Simulation summary

crystal & space group & case & functional & remark & highest-frequency Γ mode without LO–TO splitting [cm^-1] \\
\hline
Bi6 Ga5 In1 & P3m1 & -1% isotropic strain within the (0001) plane & r2SCAN meta-GGA & doubtful: differences from other cells or methods may come from unequal k-meshes, smearings or other settings; without LO-TO splitting & 187 \\